First-principles data

Compound & System & Method & Shortest nonbonded distance from adsorbate Br to surface Ru [Å] & Largest change in Br-Ti bond length on adsorption [Å] \\
\hline
TiBr4 adsorbed on Ru(0001), with a full layer of H in fcc hollows & coverage 0.99 per nm², intact & r2SCAN+rVV10 & 3.94 & 0.005 \\